Task: estimate the DFT (r2SCAN) result for MgO8Zn7 [#156].
Answer: lattice thermal conductivity along a at 300 K by the Boltzmann equation in r2SCAN 27.21 W/(m K), lattice thermal conductivity along b at 300 K by the Boltzmann equation in r2SCAN 27.21 W/(m K), lattice thermal conductivity along c at 300 K by the Boltzmann equation in r2SCAN 32.10 W/(m K), free path beyond which half of the heat is carried at 300 K by the Boltzmann equation in r2SCAN 152.3 nm, mean lattice thermal conductivity with one isotope of each element at 300 K by the Boltzmann equation in r2SCAN 31.23 W/(m K) and share of the heat-carrying phonons' scattering that is by four-phonon collisions at 300 K by the Boltzmann equation in r2SCAN 9.9 %

Task: estimate the DFT (r2SCAN) result for HgRb2SnTe4 [#121].
Answer: lattice thermal conductivity along a at 300 K by the Boltzmann equation in r2SCAN 0.39 W/(m K), lattice thermal conductivity along b at 300 K by the Boltzmann equation in r2SCAN 0.39 W/(m K), lattice thermal conductivity along c at 300 K by the Boltzmann equation in r2SCAN 0.83 W/(m K), free path beyond which half of the heat is carried at 300 K by the Boltzmann equation in r2SCAN 12.9 nm, mean lattice thermal conductivity with one isotope of each element at 300 K by the Boltzmann equation in r2SCAN 0.54 W/(m K) and share of the heat-carrying phonons' scattering that is by four-phonon collisions at 300 K by the Boltzmann equation in r2SCAN 13.1 %

Q: What does r²SCAN+rVV10 give for Cu3Ga3Se2Te4 [#5]?
A: The lattice thermal conductivity along a at 300 K by the Boltzmann equation in r2SCAN is 7.34 W/(m K), the lattice thermal conductivity along b at 300 K by the Boltzmann equation in r2SCAN is 7.58 W/(m K), the lattice thermal conductivity along c at 300 K by the Boltzmann equation in r2SCAN is 7.54 W/(m K), the free path beyond which half of the heat is carried at 300 K by the Boltzmann equation in r2SCAN is 150.0 nm, the mean lattice thermal conductivity with one isotope of each element at 300 K by the Boltzmann equation in r2SCAN is 7.58 W/(m K) and the share of the heat-carrying phonons' scattering that is by four-phonon collisions at 300 K by the Boltzmann equation in r2SCAN is 13.9 %.

Task: estimate the DFT (r2SCAN) result for S2Ti [#62].
Answer: lattice thermal conductivity along a at 300 K by the Boltzmann equation in r2SCAN 5.38 W/(m K), lattice thermal conductivity along b at 300 K by the Boltzmann equation in r2SCAN 3.71 W/(m K), lattice thermal conductivity along c at 300 K by the Boltzmann equation in r2SCAN 2.13 W/(m K), free path beyond which half of the heat is carried at 300 K by the Boltzmann equation in r2SCAN 7.8 nm, mean lattice thermal conductivity with one isotope of each element at 300 K by the Boltzmann equation in r2SCAN 3.76 W/(m K) and share of the heat-carrying phonons' scattering that is by four-phonon collisions at 300 K by the Boltzmann equation in r2SCAN 12.0 %
In experiments on S2Ti (P-3m1), the thermal conductivity is 4.2 W/(m K) (single crystal, 3.4e+20 carriers per cm³, in the basal plane, 300 K, n-type, lattice part, electronic part subtracted by Wiedemann-Franz, parallel thermal conductance) and the thermal conductivity is 4.2 W/(m K) (single crystal, along c, 300 K, lattice part, near-stoichiometric).